Computed values

## Mg diffusion in bulk Cu
DFT (r2SCAN) results
remark: this method missed its lab check
migration energy of the Mg–vacancy pair on Cu sites: 0.77 eV